ordered Sn₀.₅Ge₀.₅O (P4/nmm, tetragonal), -0.8% (001) biaxial strain; rev-vdW-DF2; atomic volume 16 Å³/atom
NaSbS2 (R-3m); GGA-PBE (remark: doubtful); lowest optical phonon frequency at Γ (imaginary shown as negative) 71.22 cm-1